Computed values

DFT-HSE06 predicts that titanium at the hafnium position paired with a vacancy on the silicon sublattice in hafnon (hafnium silicate) (most stable configuration of each charge state) (remark: not checked against measurements) has a trace of the relaxation volume tensor for q = -3, EF at the VBM of 7.4 Å^3 and a ΔV_rel (q = -3, EF = EC) of -4.5 Å^3.
LDA + Kubo-Greenwood on PBEsol geometries gives random substitution of aluminum by zirconium in cubic nickel monoaluminide (NiAl) (Pm-3m, no. 221) (11.8 defects per 100 lattice sites, i.e. 24% of the Al sublattice, static lattice, directionally averaged) a ρ0 of 91.5 μΩ cm and a specific residual resistivity of the defects ρ0/c of 7.8 μΩ cm per % of sites.
HSE06 ΔSCF on r2SCAN geometries predicts that amorphous In-Ga-Zn oxide (In:Ga:Zn = 2:1:1) (defect-free, quenched sample 8) (remark: such values missed their lab check; a learned potential made the glass) has a shift of the mean ΔBE (O 1s − In 3d) from its value in crystalline In2O3 of 0.07 eV, a change in the average O 1s − Ga 2p binding energy difference relative to crystalline β-Ga2O3 of -0.44 eV and a shift of the mean ΔBE (O 1s − Zn 2p) from its value in crystalline ZnO of -0.49 eV.
DFT-HSE06 gives substitutional carbon (C_O) with additional fluorine near the a-SiO2/a-InGaZnO4 heterointerface (d_int = 5.4 Å (in a-InGaZnO4, from interface #1)) (remark: one site in one model; includes a wider rearrangement of the stack; an unsure charge correction; not checked against measurements) a binding energy Eb referenced to an isolated F atom, positive for a bound state, with the defect charge unchanged at +3 of 5.74 eV.
DD-PBE0 on HSE06 geometries gives gallium at the magnesium position paired with a vacancy on the oxygen sublattice in B1 magnesium oxide (charge 0, spin 1/2, about C4v symmetry, nucleus: Ga with 5 O at 2.23 to 2.34 Å, part of the defect and with the most spin) a ⁶⁹Ga quadrupolar coupling constant CQ of -18.5 MHz and a Voronoi atomic spin population ρ of 0.237 electrons.
r2SCAN on PBEsol geometries gives random substitution of rhodium by niobium in cubic rhodium (Rh) (Fm-3m, no. 225) (defect-to-lattice-site ratio 12.0:100) a N(EF) of 1.0 states/(eV atom).
DFT-r2SCAN predicts that osmium hopping between interstitial positions in hexagonal vanadium nitride (VN) (P-6m2, no. 187) has a QTAIM charge of Os in the ground-state configuration of 0.65 e, a m_Os, lowest-energy state of 0 μB, a relaxation volume in the lowest-energy state of 23.1 Å^3, a d_min(Os-N) in the lowest-energy configuration of 1.96 angstrom and a d_min(Os-V) in the lowest-energy configuration of 2.18 angstrom.
DFT-r2SCAN gives tellurium at the arsenic position in CuAu-I ordered In0.5Ga0.5As (P-4m2, no. 115) (+1 charge state, (001) monolayer superlattice of In and Ga planes approximating the largely random alloy) a mean Bader charge on 2 Ga atoms at 2.7 Å from the defect centre of 0.67 e, a net atomic charge from Bader analysis for one In atom 2.8 Å from the center of the defect of 0.70 e, a net atomic charge from Bader analysis for one In atom 2.9 Å from the center of the defect of 0.70 e, a mean Bader charge on 4 As atoms at 4.0 Å from the defect centre of -0.69 e, a mean Bader charge on 4 As atoms at 4.2 Å from the defect centre of -0.69 e and a mean Bader charge on 3 As atoms at 4.4 Å from the defect centre of -0.68 e.
HSE06 on r2SCAN geometries gives an O atom (bonded to 3 In; 3.06 Å from the defect) at an O vacancy holding one H (charge -1; as H on metal; the missing O was bonded to 2 In and 1 Ga; nearest metals Ga at 1.6 Å, In at 1.6 Å, In at 2.8 Å, Ga at 3.2 Å and Zn at 3.5 Å) in non-crystalline In–Ga–Zn oxide with [In]:[Ga]:[Zn] = 2:1:2 (remark: such values missed their lab check; a learned potential made the glass; it may ionize in a larger cell; metals trap two of the electrons, and in HSE06 such forms are almost never as stable as charge +1) a ¹⁷O quadrupole coupling constant (C_Q) of 4.93 MHz.
rev-vdW-DF2 predicts that the surface-bound S atom on the Sc-terminated ScSi(010) slab (a, b, c with c < a < b, 1.7 atoms of S per nm², most favourable site) has a largest atomic displacement in the host lattice of 0.46 angstrom and an elastic strain energy stored in the host lattice of 0.60 eV.
DFT-PBEsol gives the band of the rock of CH2 bonded to C and N (mixed with the rock of CH3 bonded to C; one mode per cell) at the reacting site before the step (O)2Hf(NEtMe)2* + H2O → (O)2Hf(NEtMe)(OH)* + HNEtMe (earlier: Hf(NEtMe)4 binds at O-H and loses NEtMe as HNEtMe, then the grafted group loses NEtMe as HNEtMe to another O-H) on amorphous SiO2 with 4.1 OH per nm² (1.5 nm² cell) (remark: such values missed their lab check in r2SCAN+rVV10; one small patch, and a learned potential made the glass) a ν̃_harm of 763 1/cm.
DD-r2SCAN gives carbon at the oxygen position paired with a hydrogen interstitial defect in β-gallium oxide (O site in a shell of 3 Ga, mean radius 1.91 Å, charge states 0 and -1 with net moments of 1 μB and 0 μB respectively) (remark: one charge is never the lowest (negative U); the host also self-traps holes; such barriers missed their lab check, and real ones can be far lower) an activation barrier for capture of a hole at charge -1, Marcus model of 0.87 eV.